DFT results

Ir(MeCp)(chd) adsorbed on Ir(111) precovered with 5.6 NH per nm², 1.61 nm² cell, chd: 1,3-cyclohexadiene by rev-vdW-DF2 (remark: the layer has a lower arrangement that the search missed; the search may have missed a lower arrangement of the layer) → maximum Ir-C bond length within the adsorbate 2.27 Å, r_max(C–C), adsorbate-internal bonds 1.54 Å
gaseous Ru(CO)3(OH2)⁺, doublet, cation of: aquatricarbonylruthenium by ωB97X-D3(BJ) → ZPE 1.362 eV
Ta3N5 (space group Cmcm), In on Ta's site, on the 8f site with 6 N neighbours at a mean 2.09 Å, with chemical potentials relative to the elements of 0 eV for In and -1.68 eV for Ta by r²SCAN with HSE06 band edges (remark: not checked against measurements) → energy of formation for net charge -1 with the electron chemical potential at the VBM 6.00 eV, energy of formation for net charge -2 with the electron chemical potential at the VBM 6.52 eV, energy of defect formation with the Fermi level at the gap centre 4.25 eV
Hf(NEtMe)4 adsorbed on amorphous Si3N4 with 4.3 NH2 and 4.3 NH per nm², adsorbed without dissociation, 0.43/nm² by r²SCAN+rVV10 (remark: partly dissociated, with a bond stretched by over 18%; one small patch, and a learned potential made the glass; the surface is metastable, as it has a lower form; a bond of the surface opens) → q_ads (Bader, net) -0.02 e, vacuum energy level shift on adsorption -0.22 eV